Calculated properties

When hexagonal lanthanum oxide (space group #164) is calculated with PBEsol, the E_f is -3.5 eV/atom. Experimentally, La2O3 (P-3m1) has a formation enthalpy of -1793.7 kJ/mol (A-type hexagonal).
We ran r2SCAN+D3(BJ)-ATM+SOC on AgTlSSe (space group #24) (remark: doubtful: it includes the strain energy of another functional's geometry) and found that its E_f is -0.2 eV/atom.
We ran SevenNet-l3i5 (machine-learned potential) on HfTiNbC3 (space group #107) and found that its E_f is -0.8 eV/atom.
We ran HSE06 on Ag2CdSe4 (space group I41/a) and found that its E_f is 0.0 eV/atom.
When Hg2Ge2Sb3As (space group #5) is calculated with LDA, the E_f is 0.1 eV/atom.
We ran r2SCAN+SOC on Ta4WN5 (space group #187) and found that its E_f is -1.1 eV/atom.
When La2NiGe3 (space group Pmm2) is calculated with BEEF-vdW, the E_f is -0.8 eV/atom.
We ran rMS-RPBEl on Ni5ZnAl2 (space group Cmmm) (remark: doubtful: it includes the strain energy of another functional's geometry) and found that its E_f is -0.5 eV/atom.